First-principles data

## Nb2MoZn (P4/mmm), -2.25% uniaxial strain along [110]
rSCAN results
mean density of states in a window of roughly ±0.2 eV centred on EF: 0.446 states/eV per atom